MgS [R3m] was studied in r2SCAN, where its mean electron mass equals 0.29 m_e.
B₂O₆PdSn [P1̄] was studied in r2SCAN, where its mean electron mass equals 2.40 m_e.
Within r2SCAN+U, O₃Rb₂V [Cmcm] is found to have a mean electron mass of 1.90 m_e.
Within r2SCAN+rVV10, CH₂N₄O [P4₁2₁2] is found to have a mean electron mass of 7.10 m_e.
C₁₆H₈N₂ [P1̄] was studied in r2SCAN+rVV10, where its mean electron mass equals 3.00 m_e.
Within r2SCAN+rVV10, Cm₂GeBr₂ [P3̄m1] is found to have a mean electron mass of 0.37 m_e.
Within r2SCAN+U, O₆ScSr₂W [R3̄] is found to have a mean electron mass of 0.90 m_e.
Within r2SCAN, Na3Ba2B6O12F [P63/m] is found to have a mean electron mass of 0.54 m_e.